Calculated properties

orthorhombic Ga4NP2As in Pmm2 | TM | volume 18.2 Å³/atom
YAgSi in P63mc | r2SCAN (remark: doubtful) | resistivity from phonons at 300 K (in the basal plane) 37.72 μΩ cm | resistivity from phonons at 300 K (along c) 132.2 μΩ cm | electron-phonon coupling constant λ 0.119 | electrons' mean free path at 300 K 24.41 nm
monoclinic Rb2KNa3F6 in C2 | PET-MAD-S 1.6 (machine-learned potential) | volume 17.2 Å³/atom
rock-salt CdS in Fm-3m | QSGW | calculated smallest direct gap 3.011 eV; vs experiment: CdS (wurtzite, P63mc): band gap = 2.42 eV (at Γ)